Within HSE06 hybrid DFT, TiV2(110) (I4/mmm) (8.6 Å slab) (remark: doubtful: it includes the strain energy of another functional's geometry) is found to have a surface energy of 2.40 J/m². Y6CSe3S2(010) (C2/m) (11.6 Å slab) was studied in r2SCAN meta-GGA, where its surface energy equals 1.00 J/m². Within r²SCAN+D3(BJ)-ATM, Nb3V5(100) (Cmmm) (7.8 Å slab) is found to have a surface energy of 2.76 J/m². Ni2AuSn4(11-20) (R-3m) (8.4 Å slab) was studied in BEEF-vdW (remark: doubtful: it includes the strain energy of another functional's geometry), where its surface energy equals 0.74 J/m². Within DFT (PBEsol), Rb2AgNbS4(100) (Fddd) (5.8 Å slab) is found to have a surface energy of 0.96 J/m². Within HSE06 hybrid DFT, Co2V2O7(010) (C2/m) (8.5 Å slab) is found to have a surface energy of 0.48 J/m². RhNiP(100) (P4/nmm) (5.2 Å slab) was studied in DFT (PBEsol), where its surface energy equals 2.05 J/m². Within PET-OMAD-S (machine-learned potential), the (001) surface of orthorhombic PtSi (Pnma) (11.8 Å film) is found to have a surface energy of 1.69 J/m². MgLaPdAg(11-20) (R3m) (4.6 Å slab) was studied in r2SCAN meta-GGA, where its surface energy equals 0.95 J/m². The (110) surface of Sr2Mn2SnO8 (C2/m) (10.4 Å film) was studied in PET-OMat-S+D3(BJ) (machine-learned potential), where its surface energy equals 1.00 J/m². CsC8(10-10) (P6/mmm) (12.9 Å slab) was studied in DFT (PBEsol), where its surface energy equals 2.59 J/m². Within DFT (PBEsol), KIrS2(11-20) (P-3m1) (11.0 Å slab) is found to have a surface energy of 0.95 J/m². Hf3Te(100) (I-4) (11.1 Å slab) was studied in DFT (PBEsol), where its surface energy equals 1.74 J/m². Within HSE06 hybrid DFT, the (100) surface of TiZnBi (I4/mmm) (12.5 Å film) (remark: doubtful: it includes the strain energy of another functional's geometry) is found to have a surface energy of 1.14 J/m². CaZn2AlSi(010) (Imm2) (12.3 Å slab) was studied in PET-OMat-S (machine-learned potential), where its surface energy equals 0.86 J/m². V4Mo3(0001) (R-3m) (12.4 Å slab) was studied in HSE06 hybrid DFT (remark: doubtful: it includes the strain energy of another functional's geometry), where its surface energy equals 3.21 J/m². Within DFT (PBEsol), HfTiMo2N4(010) (C2/m) (5.8 Å slab) is found to have a surface energy of 2.33 J/m². Au4In2SnSb(100) (I4/mmm) (5.6 Å slab) was studied in r2SCAN meta-GGA, where its surface energy equals 0.47 J/m². The (001) surface of Ti4VN4 (I4/m) (6.3 Å film) was studied in PBEsol+SOC (remark: doubtful: it includes the strain energy of another functional's geometry), where its surface energy equals 1.73 J/m². Within HSE06 hybrid DFT, TlAuI6(010) (C2/m) (11.2 Å slab) is found to have a surface energy of 0.04 J/m². Cs2RbNbOF5(100) (I4mm) (6.6 Å slab) was studied in HSE06 hybrid DFT (remark: doubtful: it includes the strain energy of another functional's geometry), where its surface energy equals 0.23 J/m². Cs5CuSb2(11-20) (R-3m) (9.5 Å slab) was studied in r2SCAN meta-GGA, where its surface energy equals 0.28 J/m². Within r2SCAN meta-GGA, MgSc3Ru2(110) (P4/mmm) (4.5 Å slab) is found to have a surface energy of 1.60 J/m². Within HSE06 hybrid DFT, CdZnS2(110) (Pmn21) (6.8 Å slab) is found to have a surface energy of 0.35 J/m².